1. beta-silicon nitride, O interstitial next to the O interstitial, charge -2, on the N site with 3 Si at 1.73 to 1.74 Å: DFT-r2SCAN (remark: such values missed their lab check) initial-state N 1s binding-energy shift from the perfect crystal (one atom 2.9 Å from the defect's centre, the highest in value of 3 sorts there) 0.03 eV, initial-state N 1s binding-energy shift from the perfect crystal (one atom 3.0 Å from the defect's centre, the lower in value of 2 sorts there) -2.21 eV, initial-state N 1s binding-energy shift from the perfect crystal (one atom 3.0 Å from the defect's centre, the higher in value of 2 sorts there) -1.69 eV, initial-state N 1s binding-energy shift from the perfect crystal (one atom 3.1 Å from the defect's centre, the lower in value of 2 sorts there) -1.42 eV, initial-state N 1s binding-energy shift from the perfect crystal (one atom 3.1 Å from the defect's centre, the higher in value of 2 sorts there) -1.30 eV, initial-state Si 2p binding-energy shift from the perfect crystal (one atom 3.1 Å from the defect's centre) -1.06 eV
2. amorphous In-Ga-Zn oxide (In:Ga:Zn = 4:2:3), O atom (bonded to 3 In; 3.94 Å from the defect) at interstitial H (charge +1; as a hydroxyl; nearest metals Zn at 2.3 Å, In at 2.6 Å, In at 2.6 Å, Zn at 2.6 Å and In at 3.0 Å): HSE06 on r²SCAN geometries (remark: such values missed their lab check; a learned potential made the glass; the structure isn't a minimum in HSE06; includes a lasting rearrangement of the glass) quadrupole coupling C_Q of ¹⁷O 4.17 MHz
3. bare Pt(111), reaction HfCp2Cl2 → Hf(C5H5)Cl2* + C5H5* (HfCp2Cl2 = dichlorobis(cyclopentadienyl)hafnium), 1.07 nm² cell: RPBE//r²SCAN+rVV10 (remark: r2SCAN+rVV10 missed its lab check on barriers; its electronic state is in doubt; the saddle covers only part of the step; the saddle may be that of another motion) transition-state energy (relative to the separated reactants) 1.24 eV
4. amorphous In-Ga-Zn oxide (In:Ga:Zn = 2:3:1), Zn atom (neighbours O at 1.94, 1.97, 1.97 and 2.03 Å; nearest metal Zn at 2.74 Å; 4.12 Å from the defect) at an O vacancy (charge +1; the missing O was bonded to 1 In and 2 Ga; nearest metals Ga at 1.8 Å, In at 2.3 Å, Ga at 2.6 Å, Ga at 3.4 Å and Ga at 3.8 Å): DFT-r2SCAN (remark: a learned potential made the glass; this form is never the stable one in HSE06) net s spin on the atom (in its PAW sphere) 0.007 electrons, net p spin on the atom (in its PAW sphere) 0.005 electrons, net d spin on the atom (in its PAW sphere) 0.000 electrons
5. B absorbed interstitially just under the Si-terminated CoSi2(111) surface, 2.0 B atoms/nm², most stable site 2.58 to 5.16 Å deep: BEEF-vdW on rescaled rev-vdW-DF2 geometries (remark: the same calculation in rev-vdW-DF2 missed its lab check on pure metals; the thin clean slab is slightly more stable with its upper planes slid) absorption energy (B taken from gaseous BH3 minus 3/2 H2, negative if exothermic) 1.08 eV, energy relative to B on the surface 1.03 eV
6. *CCOH → *CCO + *H over Ru(10-11): r²SCAN+rVV10//rev-vdW-DF2 (remark: not checked against measurements) reaction energy (each species adsorbed separately) -0.70 eV
7. amorphous In-Zn-O with In:Zn = 1:3, O atom (bonded to 1 In and 3 Zn; 3.45 Å from the defect) at interstitial H (charge +1; as a hydroxyl; nearest metals Zn at 2.5 Å, Zn at 2.5 Å, Zn at 2.6 Å, Zn at 2.6 Å and Zn at 2.6 Å): DFT-r2SCAN (remark: not checked against measurements; a learned potential made the glass; includes a lasting rearrangement of the glass; without the cell's charged background, about 0.2 eV higher per unit of positive charge; with the core hole its sign may differ) initial-state O 1s binding-energy shift (relative to its element's mean in the defect-free film) 0.16 eV, initial-state O 1s binding-energy shift (relative to the same atom without the defect) 0.03 eV
8. bare Mo(110), surface Mo atom (bonded to 10 Mo, and to I of the adsorbate; 0.1 Å above the adsorbate-free surface's top heavy atom; one of 3 alike) beside intact adsorbed EtI, coverage 0.89 per nm²: r²SCAN ΔSCF on r²SCAN+rVV10 geometries (remark: its lab check passed, but had no case like this; at best metastable, as a reacted form is lower) core-level Mo 3d5/2 binding energy (from the Fermi level, calibrated to one measured line) 227.72 eV, core-level Mo 3d5/2 binding-energy shift (relative to the substrate's own line) -0.17 eV, initial-state part of the Mo 3d5/2 shift (relative to the substrate's own line) -0.05 eV, final-state (screening) part of the Mo 3d5/2 shift (relative to the substrate's own line) -0.12 eV
9. AlN(10-10), with one NH2 on each top Al and one H on each top N, after adsorbing 8.6 HF per nm², 0.93 nm² cell: HSE06//r²SCAN+rVV10 (remark: a rebuilt layer, which a real surface needn't reach) highest occupied level of the slab's upper half (relative to vacuum) -5.86 eV, lowest unoccupied level of the slab's upper half (relative to vacuum) -0.82 eV
10. Ir2 adsorbed on CH3-terminated α-cristobalite SiO2(101) (4.9 Si-CH3/nm²), unreacted with the surface: r²SCAN+rVV10 (remark: this method missed its lab check; rests on an intact structure that is metastable against reacting with the surface; the flat form isn't level) energy of the heaped or upright form less the flat-lying form -0.37 eV
11. clean Si(001)-2×1, with its top layer of Ge, reaction Si2H6(g) → SiH3* + SiH3* (dissociative adsorption; the two halves go to neighbouring atoms of two dimers in one row) at whichever two nearby dimer atoms give the lowest path (bare Ge and bare Ge), 2.36 nm² cell: HSE06-D3(BJ)//r²SCAN+rVV10 (remark: r2SCAN+rVV10 missed its lab check on barriers; a lower path may exist) activation barrier (from the adsorbed state) 0.94 eV, transition-state energy (relative to the separated reactants) 0.19 eV, reverse barrier 2.11 eV, overall barrier (largest rise from any state to a later one) 0.94 eV
12. Al2Cl6 on clean Cu(111), coverage 1.14 per nm², intact: rev-vdW-DF2 (remark: the same calculation in r2SCAN+rVV10 missed its lab check; partly dissociated, with a bond stretched by over 18%; at best metastable, as a reacted form is lower in r2SCAN+rVV10) adsorption energy (negative if bound) -1.37 eV
13. the gas-phase reaction Si(NMe2)3(NSi2H6) → Si(NMe2)3 + NSi2H6, NSi2H6: disilylamido: a collision-limit estimate on r²SCAN-D4//PBE0-D3(BJ) (remark: not checked against measurements) log10 of an upper bound on the high-pressure rate constant in s⁻¹ (200 °C) -29.4, log10 of an upper bound on the high-pressure rate constant in s⁻¹ (300 °C) -20.6, log10 of an upper bound on the high-pressure rate constant in s⁻¹ (400 °C) -14.5
14. Si(100)-(2×1) surface with every surface dimer terminated by one H per atom, etch step (*Ge)2(*SiH)SiH + F2(g) → (*Ge)(*SiH)SiHF + *GeF (F2 breaking the Si-Ge back bond; Ge in place of two of the site's Si neighbours), 1.18 nm² cell: HSE06-D3(BJ)//r²SCAN+rVV10 (remark: not checked against measurements) reaction energy (from the separated reactants to the product) -6.03 eV
15. aqueous conversion of [In(CH3N5)(OH)2(H2O)3]⁺ (octahedral, singlet, ligand bound by 1 ring N, protonated at ring N) to [In(CH2N5)(OH)(H2O)5]⁺ (pentagonal bipyramidal, singlet, ligand bound by 1 ring N), balanced by liquid water; ligand, in any protonation state: 5-aminotetrazolate: ωB97M-V/SMD//B3LYP-D4 with 12 explicit outer waters and a learned potential's vibrations (remark: not checked against measurements; unsure by about 10 kJ/mol) standard Gibbs energy change at 25 °C 17.0 kJ/mol
16. free-standing 2H-WS2 monolayer with Pd at the W site: dielectric-dependent range-separated hybrid r²SCAN (remark: such values missed their lab check) transition level above valence band (+1/0) 0.79 eV, transition level below conduction band (+1/0) 2.14 eV, transition level relative to the vacuum level (+1/0) -5.64 eV, transition level above valence band (0/-1) 1.92 eV, transition level below conduction band (0/-1) 1.01 eV, transition level relative to the vacuum level (0/-1) -4.51 eV
17. (100) HfF4 surface, reaction Hf(NH3)* + 4 F* → Hf vacancy + HfF4(NH3)(g) at a top Hf atom (originally bonded to 6 F), 1.52 nm² cell: rev-vdW-DF2//r²SCAN+rVV10 (remark: not checked against measurements) desorption energy of the etch product 3.22 eV
18. surface reaction SiH3Cl(ad) → SiH2Cl(ad) + H(ad) on the Si termination of tetragonal MoSi2(112) in the presence of preadsorbed Si (16.9 atoms per nm²), 1.24 nm² cell: rev-vdW-DF2 (remark: this method missed its lab check on clean surfaces' barriers; the surface itself rearranges; the layer rearranges into a lower form than its reference; the layer has a lower arrangement that the search missed; counts from the reactant's rearranged layer) activation barrier from the adsorbed reactant 0.35 eV, reverse activation barrier from the separately adsorbed products 1.64 eV
19. LiNi2Si (Fm-3m): DFT-r2SCAN (remark: not checked against measurements) share of the projected density of states at the Fermi level (Li s orbitals) 1 %, share of the projected density of states at the Fermi level (Li p orbitals) 1 %, share of the projected density of states at the Fermi level (Ni s orbitals) 6 %, share of the projected density of states at the Fermi level (Ni p orbitals) 3 %, share of the projected density of states at the Fermi level (Ni d orbitals) 67 %, share of the projected density of states at the Fermi level (Si s orbitals) 2 %
20. model native oxide of W: a-WO3, 4.1 OH nm⁻², reaction RuCp2 → Ru(C5H5)* + C5H5* (RuCp2 = bis(cyclopentadienyl)ruthenium), 1.46 nm² cell, gas at 10 Pa: transition-state theory on optB88-vdW//r²SCAN+rVV10 (remark: r2SCAN+rVV10 missed its lab check on sticking probabilities; an upper limit; from a constrained structure, not a true saddle; one patch of a glass that a learned potential made; the product can fall back, so it assumes a further step that takes 1 s; with estimated vibrations) log10 of the net rate per site in s⁻¹, ignoring competing reactions (150 °C) -31.1, log10 of the net rate per site in s⁻¹, ignoring competing reactions (250 °C) -27.6, log10 of the net rate per site in s⁻¹, ignoring competing reactions (350 °C) -25.2, log10 of the net rate per site in s⁻¹, ignoring competing reactions (450 °C) -23.5
21. RhSi (rhodium silicide) (P213), freestanding 1.16-nm-diameter nanowire oriented along the [110] direction, 54 atoms per repeat, as Rh27Si27, 300 K, current along the wire: PBEsol on rescaled r²SCAN geometries (remark: not checked against measurements) ballistic conductance 2.43 G₀, ballistic conductance per cross-sectional area 0.180 ×10¹⁵ S/m², ratio to the bulk's ballistic conductance per area 1.79, ratio to the bulk's conductivity (at the same constant relaxation time) 0.817
22. bare cobalt(0001), tetrakis(dimethylamido)titanium adsorbed, 0.84 nm² cell: transition-state theory on optB88-vdW//r²SCAN+rVV10 (remark: not checked against measurements; crowded by its periodic images) Arrhenius activation energy of molecular desorption (250 °C) 1.85 eV, log10 of the rate constant of molecular desorption in s⁻¹ (150 °C) 0.5, log10 of the rate constant of molecular desorption in s⁻¹ (250 °C) 4.7, log10 of the rate constant of molecular desorption in s⁻¹ (350 °C) 7.5, log10 of the rate constant of molecular desorption in s⁻¹ (450 °C) 9.6
23. dissociation of Ta(CH3O)(NH)* into Ta(CH3O)N* and H* on N-terminated ε-TaN(10-11): harmonic transition-state theory on rev-vdW-DF2 (remark: this method missed its lab check on barriers) log10 of the forward rate constant in s⁻¹ (200 °C) 6.6, log10 of the forward rate constant in s⁻¹ (300 °C) 7.7, log10 of the forward rate constant in s⁻¹ (400 °C) 8.5, log10 of the backward rate constant in s⁻¹ (300 °C, per site at unit coverages) 0.6
24. perovskite cell of 8 SrTiO3 units with 4 of its strontium atoms replaced by calcium, one quasi-random cell, (001) film at +2% biaxial strain, space group Pm, pseudocubic axes a ≤ b, single domain at 0 K and fixed strain: DFT (LDA) (remark: the same calculation in r2SCAN+rVV10 missed its lab check; the perovskite cell's tilts and polarity may come from its cation order; for one orientation of the dopants; the cell is polar, so this may be a frozen ferroelectric's response; omits the quantum motion that keeps real SrTiO3 non-polar) lowest principal static permittivity 31.1, middle principal static permittivity 60.7, highest principal static permittivity 98.2